Simulation summary

Crystal & Space group & Case & Functional & Remark & Result \\
\hline
Ti2IrCo & P4/mmm & - & DFT-PBE & - & density of states within about 0.4 eV of the Fermi level 0.835 states/eV per atom; largest spin moment on one atom 1.206 μB \\
ordered Si$_{0.5}$Sn$_{0.25}$Ge$_{0.25}$ & P$\bar{4}$m2, No. 115 & - & DFT (LDA) & - & highest zone-centre vibration of the computed cell 382.3 cm⁻¹; energy of mixing from SiSn and SiGe in the F-43m structure 32.34 meV/atom \\
ordered Ta$_{0.5}$Nb$_{0.5}$P(11$\bar{2}$0) surface & P$\bar{6}$m2, No. 187 & 6.6-Å-thick slab & DFT-PBE & - & mean distance to the nearest neighbour 2.483 Å; distance between the film's outermost nuclei 5.097 Å; shortest distance between two atoms 2.460 Å \\
LuInTa$_{2}$O$_{8}$ & P2, No. 3 & Sc$_{Lu}$, substituted fraction x = 1/4 & DFT-r2SCAN & - & lattice constant a 4.905 Å; lattice constant b 5.759 Å; lattice constant c 5.174 Å; mean distance from the doped site to its 6 nearest neighbours 2.136 Å; change in volume per atom -0.828 % \\
Pt$_{3}$Au$_{2}$Cu(100) surface & C2/m, No. 12 & 17.3-Å-thick slab & EAM (force field) & - & surface energy 1.88 J/m² \\
corundum-type indium oxide(0001) surface & R$\bar{3}$c, No. 167 & 7.4-Å-thick slab & DFT (LDA) & doubtful: it includes the strain energy of another functional's geometry & surface energy 1.21 J/m² \\
TaNb$_{2}$N$_{3}$ & P$\bar{6}$m2, No. 187 & Ru$_{Nb}$, substituted fraction x = 1/8 & RPBE & - & density of states within about 0.4 eV of the Fermi level 0.202 states/eV per atom \\
WSSe & Cm, No. 8 & ultrathin sheet, thickness 1 layer & PBE+D3(BJ) & - & ionization potential 5.31 eV \\